Calculated properties

formula	space group	theory	result
AlY4	I4/m, #87	r²SCAN	plasma frequency 1.94 eV; rms Fermi velocity 2.37 ×10⁵ m/s; resistivity times mean free path 33.0 ×10⁻¹⁶ Ω m²; lowest plasma frequency 1.62 eV; highest plasma frequency 2.46 eV; resistivity times mean free path along best axis 21.1 ×10⁻¹⁶ Ω m²
IrY6Ge2	P-62m, #189	r²SCAN	resistivity times mean free path along worst axis 45.4 ×10⁻¹⁶ Ω m²; spin polarisation of current 37 %
GaMg2SbO6	R3, #146	r²SCAN	electrons per atom (filled shells, Sb 5p) 1.1; band centre from the valence band top (filled shells, Sb 5p) -4.14 eV; electrons per atom (filled shells, O 2p) 5.2; band centre from the valence band top (filled shells, O 2p) -1.86 eV
Ir2NiCoLa8	Cmmm, #65	r²SCAN	mean Bader charge (La) 1.02 e; mean Bader charge (Co) -1.84 e; mean Bader charge (Ni) -1.79 e; mean Bader charge (Ir) -2.25 e
C14H22N2NiO4S4	P-1	r²SCAN+rVV10	mean Bader charge (N) -1.12 e; mean Bader charge (H) 0.12 e; mean Bader charge (Ni) 0.54 e; mean Bader charge (C) 0.32 e; mean Bader charge (O) -1.20 e; mean Bader charge (S) -0.15 e
Cu2SiSe3	Imm2, #44	r²SCAN	bulk over shear modulus 2.37; longitudinal sound speed 4.63 km/s; transverse sound speed 2.40 km/s; mean sound speed 2.69 km/s; Debye temperature 292 K; minimum lattice thermal conductivity 0.70 W/(m K)
FrSH	I4/m, #87	r²SCAN+rVV10 shifted to the HSE06 gap	refractive index at long wavelengths 1.89; electronic permittivity 3.58; refractive index at 589 nm 1.94; birefringence at long wavelengths 0.042; birefringence at 589 nm 0.046; Abbe number 25
Al2AgCsCl8	P-3, #147	r²SCAN+rVV10	mean Bader basin volume (Cs) 36.9 Å³; mean Bader basin volume (Ag) 19.4 Å³; mean Bader basin volume (Al) 4.5 Å³; mean Bader basin volume (Cl) 32.2 Å³